According to HSE06, a (001) slab of perovskite O3SmTi (terminated by 2 O over O, from the bulk band edges) (remark: 4f levels left out) has an EA of 1.60 eV.
According to RPA+ on HSE06's orbitals, O_i migration in 4H-CSi (charge state -2) (remark: HSE06's own value at that k-point differs by 0.71 eV from that with the cell's usual sampling, so the defect's levels disperse or its state differs; this method missed its lab check) has a migration energy within the (0 0 1) plane of 3.16 eV.
According to r2SCAN, Li5O5Ta [C2/m] has a V/N of 9.7 A^3/atom.
At the r2SCAN+U level, a neutral vanadium vacancy in C-type O9P3V (lattice site 4a (0 0.08 0), μ_V at the V-rich limit) shows a total moment difference (final − initial) of -5 μB.
According to HSE06, the (001) surface of C13H14Cl2N2Pb [P21/m] (ending in 2 H over 2 H and Cl, from the bulk band edges) has an EA of 2.01 eV.
At the r2SCAN+rVV10 level, the (010) surface of C8H9CoNO6 [P-1] (ending in N over H) shows a direction-averaged surface stress (tensile positive) of 0.6 N/m.
According to r2SCAN+rVV10, a random substitutional alloy of GaTe1−xSex (x = 0.886) [P6_3/mmc] has an average first-neighbour Ga–Te interatomic distance of 2.63 angstrom and an average first-neighbour Ga–Se interatomic distance of 2.46 angstrom.
According to r2SCAN, a (010) slab of B3Ir4Zn [Pmmm] (terminated by half a plane of Ir2B over Ir2ZnB2) has a work function of 4.86 eV.